- Mo2 Ni2 W1 (I4mm, no. 107), [001] axis strained uniaxially by -2.4%: LDA average DOS within approximately ±0.2 eV of the Fermi level 0.351 states/eV per atom
- AuIn2 (Fm-3m), +3% biaxial strain in the (110) plane, other dimensions held: TM average DOS within approximately ±0.2 eV of the Fermi level 0.361 states/eV per atom, ⟨vF⟩ 11.39 10⁵ m/s, mean in-plane stress (negative in compression) 4.117 GPa
- Mg5Zr3 (I4/mmm): WC average DOS within approximately ±0.2 eV of the Fermi level 1.042 states/eV per atom
- HfNb3Mo2Ge4 (Amm2): LDA average DOS within approximately ±0.2 eV of the Fermi level 0.601 states/eV per atom
- Co5 Mo2 Rh1 (Amm2, no. 38): r2SCAN-L average DOS within approximately ±0.2 eV of the Fermi level 0.666 states/eV per atom, spin polarisation in the vicinity of the Fermi level -3.22 %, largest local spin magnetic moment μ_spin 0.689 μB
- Co2 Ge1 Pt2 Si3 (Pm, no. 6): r2SCAN+rVV10 average DOS within approximately ±0.2 eV of the Fermi level 0.200 states/eV per atom
- Nb5 Ta2 (C2/m, no. 12): PBEsol average DOS within approximately ±0.2 eV of the Fermi level 1.393 states/eV per atom
- In1 O6 Sr2 W1 (Fm-3m, no. 225): LDA (VWN) (remark: doubtful: the average over energy may be far from the value at the Fermi level itself, and can even change the other way) average DOS within approximately ±0.2 eV of the Fermi level 0.733 states/eV per atom
- ordered CoGa0.75Al0.25 (R-3m, no. 166), at a pressure of 1.5 GPa: HSE06 average DOS within approximately ±0.2 eV of the Fermi level 0.250 states/eV per atom
- B2 CoGa (Pm-3m, no. 221), biaxially strained by -1.5% in the (111) plane: PBEsol average DOS within approximately ±0.2 eV of the Fermi level 0.678 states/eV per atom, ⟨vF⟩ 2.677 10⁵ m/s, E_strain 7.312 meV per atom, mean in-plane stress (negative in compression) -6.263 GPa
- Ag9Cu (P4/m), -1.5% biaxial strain in the (100) plane: r2SCAN average DOS within approximately ±0.2 eV of the Fermi level 0.259 states/eV per atom, E_strain 2.653 meV per atom, mean in-plane stress (negative in compression) -1.694 GPa
- Cr1 Ni3 S2 Se2 (Cmm2, no. 35): HISS average DOS within approximately ±0.2 eV of the Fermi level 0.462 states/eV per atom
- InAlAsSb (P4/mmm): PBEsol average DOS within approximately ±0.2 eV of the Fermi level 0.538 states/eV per atom, ⟨vF⟩ 7.405 10⁵ m/s
- YGaCu2O2Se2 (P4mm): PBEsol average DOS within approximately ±0.2 eV of the Fermi level 0.271 states/eV per atom
- Nb1 S5 Te1 W2 (Cm, no. 8), biaxially strained by -0.5% in the (010) plane: vdW-DF average DOS within approximately ±0.2 eV of the Fermi level 0.362 states/eV per atom
- AgSn (Cmcm): LDA average DOS within approximately ±0.2 eV of the Fermi level 0.351 states/eV per atom, ⟨vF⟩ 10.60 10⁵ m/s
- Pd1 Si2 Zr2 (Immm, no. 71), at a pressure of 3 GPa: r2SCAN average DOS within approximately ±0.2 eV of the Fermi level 0.559 states/eV per atom
- Ag1 Au2 Sb1 (P4/mmm, no. 123): r2SCAN average DOS within approximately ±0.2 eV of the Fermi level 0.377 states/eV per atom
- Al2CuGeO5 (P3m1): BEEF-vdW (remark: doubtful: the cells may be in different spin or electronic states, so their differences needn't come from the stated change) average DOS within approximately ±0.2 eV of the Fermi level 0.411 states/eV per atom
- Cu1 Hf1 Pb1 (P6_3/mmc, no. 194): HSE06 (remark: doubtful) average DOS within approximately ±0.2 eV of the Fermi level 0.194 states/eV per atom
- Co1 Sn2 (I4/mcm, no. 140), ε = +3% along [100], all other strain components zero: LDA average DOS within approximately ±0.2 eV of the Fermi level 0.554 states/eV per atom
- N2 Nb1 Ru1 Zr1 (R3m, no. 160), [0001] axis strained uniaxially by -2%: r2SCAN average DOS within approximately ±0.2 eV of the Fermi level 0.582 states/eV per atom, E_strain 5.735 meV per atom, uniaxial stress σ (positive in tension) -7.076 GPa
- Nb5 Ru1 (Cmmm, no. 65): LDA average DOS within approximately ±0.2 eV of the Fermi level 0.771 states/eV per atom
- Pd1 Ta1 (P4/nmm, no. 129), [100] axis strained uniaxially by +1%: HSE06 average DOS within approximately ±0.2 eV of the Fermi level 0.341 states/eV per atom, ⟨vF⟩ 7.072 10⁵ m/s